1. TlCuFe2O4 (Fmm2): r²SCAN+rVV10 largest altermagnetic splitting 0.42 eV, mean altermagnetic splitting 0.053 eV, lead of the best altermagnetic order over the best other 1.5 meV per magnetic atom
2. Fe2GeSe4 (Pmn21, orthorhombic): r2SCAN largest altermagnetic splitting 0.06 eV, mean altermagnetic splitting 0.008 eV, lead of the best altermagnetic order over the best other 4.0 meV per magnetic atom
3. manganese tellurite (P63mc, hexagonal): r²SCAN+U largest altermagnetic splitting 0.06 eV, lead of the best altermagnetic order over the best other 0.0 meV per magnetic atom
4. MnSnO3(OH) (Cc): r²SCAN+rVV10 largest altermagnetic splitting 0.34 eV, mean altermagnetic splitting 0.076 eV, lead of the best altermagnetic order over the best other 4.1 meV per magnetic atom
5. Tl2Cu2MgO4 (I4/mmm, tetragonal): r²SCAN+rVV10 largest altermagnetic splitting 0.09 eV, mean altermagnetic splitting 0.013 eV, lead of the best altermagnetic order over the best other 0.3 meV per magnetic atom
6. KTcF4 (P21/c): r²SCAN+rVV10 largest altermagnetic splitting 0.16 eV, mean altermagnetic splitting 0.028 eV, lead of the best altermagnetic order over the best other 0.0 meV per magnetic atom
7. FeOsO4 (P-421m, tetragonal): r²SCAN+U largest altermagnetic splitting 0.50 eV, mean altermagnetic splitting 0.074 eV, lead of the best altermagnetic order over the best other 3.7 meV per magnetic atom
8. Fe(OH)2F (Cc, monoclinic): r2SCAN largest altermagnetic splitting 0.17 eV, mean altermagnetic splitting 0.036 eV, lead of the best altermagnetic order over the best other 52.5 meV per magnetic atom
9. BaNiO2 (Fdd2, orthorhombic): r2SCAN largest altermagnetic splitting 0.31 eV, mean altermagnetic splitting 0.052 eV, lead of the best altermagnetic order over the best other 6.0 meV per magnetic atom